formula & system & functional & remark & log10 of the uptake rate ratio of Ru(0001) to Si$_3$N$_4$ at 150 °C \\
\hline
bare Ru(0001) vs. amorphous Si$_3$N$_4$ (4.3 nm⁻² NH$_2$, 4.3 nm⁻² NH) & initial uptake of bis(ethylcyclopentadienyl)ruthenium after the inhibitor butanoic acid (100 Pa; a full layer wherever it stays), at 10 Pa precursor & transition-state theory on rev-vdW-DF2//r²SCAN+rVV10 (no better than guessing on published processes) & this method missed its lab check on sticking probabilities; first steps on ideal surfaces, not a film's selectivity; one patch of a glass that a learned potential made; the slab has a lower form; this approach missed its lab check on selectivity; uptake on Ru(0001) is rough; uptake on Si3N4 may be too low & 19.9 \\